Calculated properties

crystal; case; theory; remark; segregation energy relative to the same defect in bulk Si (negative = favorable) [eV]
diffusion of the Ge interstitial or interstitialcy along the Σ19 (331)[1-10] symmetric tilt grain boundary in diamond-cubic Si; charge state 0; r2SCAN meta-GGA; not checked against measurements; -1.56